Computed values

bare (0001)-oriented cobalt surface, Cl atom (bonded to 3 Co of the surface) of reacted AlMe2Cl (split into CH3Al (on Co), CH3 (on Co) and Cl (on Co)), adsorbed at a surface density of 1.19 × 10¹⁴ per cm² by r2SCAN+rVV10 (remark: other products may be lower) → shortest bond length Cl-Co (to the surface) 2.34 Å, longest bond length Cl-Co (to the surface) 2.36 Å, height above the adsorbate-free surface's top heavy atom 1.9 Å